DFT results

We ran rev-vdW-DF2 on the reaction Ir(Me-amd)* + H* → Ir* + HMe-amd* on Al/Ir-terminated IrAl(110) (HMe-amd: N,N'-dimethylacetamidine, Me-amd: N,N'-dimethylacetamidinate) and found that its Ir-N distance in the transition state (breaking bond) is 2.20 Å, its N-H distance in the transition state (forming bond) is 1.50 Å, its magnitude of the transition state's imaginary frequency (rigid slab) is 686 cm-1, its net Bader charge on the adsorbate in the transition state is -1.29 e and its zero-point correction to the forward barrier is -0.02 eV.
We ran rev-vdW-DF2 on the reaction Ir(Me-amd)(CO)* → Ir(CO)* + Me-amd* on Si-terminated IrSi(011) (axes b < a < c) (Me-amd: N,N'-dimethylacetamidinate) and found that its Ir-N distance in the transition state (breaking bond) is 3.03 Å, its magnitude of the transition state's imaginary frequency (rigid slab) is 33 cm-1, its net Bader charge on the adsorbate in the transition state is -1.25 e and its zero-point correction to the forward barrier is 0.00 eV.